First-principles data

Within ωB97X-D3(BJ), the transition state of the gas-phase protolysis V(N(CH3)2)4 + CH3OH → V(N(CH3)2)3(CH3O) + HN(CH3)2 (doublet path) is found to have an interatomic distance R(H-N) of the incipient bond of 1.37 Å and a Mayer bond order of the forming H-N bond of 0.30. Within r2SCAN on HSE06 geometries, Ag substituting for Mg (AgMg) in rock-salt MgO (charge +2, spin 1/2, about D4h symmetry, nucleus: Mg with 6 O at 2.04 to 2.11 Å, 4.28 Å from the atom with the most spin, mean of 2 alike) is found to have a C_Q(²⁵Mg) of 0.24 MHz and a ∫(ρ↑ − ρ↓) dV over the atom's Voronoi cell of 0.009 electrons. A pair made of a F interstitial defect and Mg substituting for Ga (F(i)–Mg(Ga)) in wurtzite GaN (charge 0, Cs symmetry, atom: the defect's F, with 1 N and 1 Mg as neighbours) was studied in r2SCAN, where its Einstein frequency along the stiffest axis (all other atoms fixed) equals 655 cm-1, its single-atom vibrational frequency along the axis of intermediate stiffness with all other atoms frozen equals 233 cm-1 and its Einstein-oscillator wavenumber ν̃_E for one atom vibrating along its axis of smallest force constant in an otherwise rigid lattice equals 119 cm-1. A pair made of a vacant Al site and Ge substituting for Al (VAl–GeAl) in 2H-AlN (charge -1, spin 1/2, about Cs symmetry, nucleus: Ge with 4 N at 1.79 to 1.91 Å, part of the defect, 4.9 Å from the atom with the most spin) was studied in PBEsol on HSE06 geometries (remark: the isotropic part lacks core polarization), where its ⁷³Ge Fermi contact hyperfine interaction equals -0.24 MHz and its ⁷³Ge anisotropic hf coupling A_aniso (A∥ = A_iso + 2A_aniso) equals -0.06 MHz. An In atom (bonded to 5 O; to 4 O without the defect; 3.41 Å from the defect) at an O vacancy (charge +2; the missing O was bonded to 1 In and 2 Ga; nearest metals In at 2.2 Å, Ga at 2.4 Å, Ga at 2.8 Å, In at 2.9 Å and In at 3.4 Å) in amorphous In-Ga oxide (In:Ga = 1:1) was studied in LAK on r2SCAN geometries (remark: such values missed their lab check, which had only other elements; a learned potential made the glass; includes a lasting rearrangement of the glass), where its ¹¹⁵In nuclear quadrupole coupling constant (C_Q) equals 281 MHz. The ligand transfer F* + NbCl5 → Cl* + NbFCl4, which hands Cl to a top Al atom (originally bonded to 6 F) on α-AlF3(01-12) at its sixfold site (1.92 nm² cell) was studied in transition-state theory on RPBE//r2SCAN+rVV10 (remark: r2SCAN+rVV10 missed its lab check on barriers; a higher saddle may lie on the way; a lower path may exist), where its log10 of the gas-surface reaction rate per open site in s⁻¹ at 1 Torr and 350 °C, gas phase as the initial state equals -7.9, its log10 of the rate constant (s⁻¹) from the adsorbed state at 150 °C equals 0.1, its log10 of the rate constant (s⁻¹) from the adsorbed state at 250 °C equals 2.5 and its log10 of the rate constant (s⁻¹) from the adsorbed state at 350 °C equals 4.2. C on Sb's site at the Al core of the 30° Shockley partial in AlSb in F-43m (Burgers vector 1/6⟨112⟩, line along ⟨110⟩, glide plane (111), core structure: glide set, with its core atoms paired along the line, one defect per 17.5 Å of line) was studied in HSE06 on r2SCAN geometries (remark: the same calculation in r2SCAN missed its lab check in Si; includes the potential of a charged line, which depends on the cell), where its segregation energy to the dislocation with E_F at VBM + 0.28 eV, sign chosen so that positive means attraction equals 1.13 eV and its segregation energy to the dislocation with E_F at VBM + 1.35 eV, sign chosen so that positive means attraction equals 0.32 eV. Si substituting for Hf (SiHf) in ordered Hf0.5Zr0.5O2 in Pc (net spin 0 μB at charge 0 and 1 μB at charge -1, in a metastable form at charge 0) was studied in r2SCAN (remark: the host also self-traps holes; such values missed their lab check), where its spectral width of the emission at T = 0 K (h⁺ capture, initial q = -1) equals 0.48 eV. Within r2SCAN, an O atom (bonded to 4 In at 2.14 to 2.21 Å) in amorphous mixed oxide of indium, gallium and zinc in the atomic proportions 5:1:3 (defect-free, quenched sample 5) (remark: such values missed their lab check; a learned potential made the glass) is found to have a ¹⁷O QCC (C_Q) of 2.44 MHz and a quadrupole asymmetry parameter η of 0.81. an interstitial Co impurity in hydrogenated silicon carbonitride dielectric (amorphous SiCN:H, [H] = 21 at.%) (charge +1, mean over cells) was studied in r2SCAN (remark: not checked against measurements; the glass is a bond-switching model; the guest binds to a flaw of the glass in some cells; the glass settles at the lowest site, which raises the barrier; a lower path may be missing), where its migration energy barrier to a distance of 10 Å, referenced to the lowest site equals 2.79 eV. one Ti atom on free-standing pristine monolayer h-BN, at 6% biaxial tension was studied in RPBE on r2SCAN+rVV10 geometries (remark: not checked against measurements; assumes that the spin changes freely), where its out-of-plane migration barrier through the layer from the landing site equals 3.15 eV. Within HISS, oxygen vacancy with incorporated sulfur near the interface between amorphous HfO2 and the amorphous InGaZn4O7 beneath it (0.2 Å into the amorphous HfO2 from interface 1) (remark: one site in one model; one charge is only metastable; the defect moves or rebonds away from this site; includes a wider rearrangement of the stack; its depth differs with its charge; the same calculation in HSE06 missed its lab check) is found to have an E(+4/+3) − E_V, with E_V of amorphous InGaZn4O7 of 3.87 eV. Within transition-state theory on RPBE with r2SCAN+rVV10's prefactor, a single N adatom on bare TiC(100) (remark: the same calculation in r2SCAN+rVV10 missed its lab check on barriers) is found to have a hopping rate per path in the easiest direction at 25 °C of 0.13 s⁻¹, a hopping rate per path in the easiest direction at 100 °C of 67 s⁻¹, a hopping rate per path in the easiest direction at 250 °C of 89000 s⁻¹ and a hopping rate per path in the easiest direction at 400 °C of 4.9e+06 s⁻¹. A pair made of a H interstitial defect and Cl substituting for Te (H(i)–Cl(Te)) in zinc-blende CdTe (charge 0, Cs symmetry, local vibrational mode: the 2nd highest of 4, a bend or wag of H across its bonds to Cd and Cd) was studied in r2SCAN, where its ω_harm equals 638 cm-1, its harmonic wavenumber for a supercell of 64 lattice sites with single-k-point sampling equals 617 cm-1 and its harmonic frequency with the defect's H replaced by D equals 457 cm-1. Al on Ga's site with added H near the interface of amorphous SiO2 on β-Ga2O3(-201) (2.5 Å into the β-Ga2O3 from interface 1) was studied in HISS (remark: one site in one model; involves a charge at which the stack's own anions bond to each other; its depth differs with its charge; the same calculation in HSE06 missed its lab check), where its thermodynamic transition level ε(+3/+1) relative to the β-Ga2O3 VBM equals 1.47 eV. Within G0W0@ωB97X-D3(BJ)//ωB97X-D3(BJ), gaseous Au(NH3) (name: amminegold) (remark: not checked against measurements) is found to have a negative of the energy of occupied level 1 relative to vacuum, counted from the highest, degenerate levels grouped of 6.8 eV, a negative of the energy of occupied level 2 relative to vacuum, counted from the highest, degenerate levels grouped of 8.9 eV, a negative of the energy of occupied level 3 relative to vacuum, counted from the highest, degenerate levels grouped of 9.6 eV, a negative of the energy of occupied level 4 relative to vacuum, counted from the highest, degenerate levels grouped of 9.8 eV, a negative of the energy of occupied level 5 relative to vacuum, counted from the highest, degenerate levels grouped of 10.0 eV and a negative of the energy of occupied level 6 relative to vacuum, counted from the highest, degenerate levels grouped of 13.0 eV.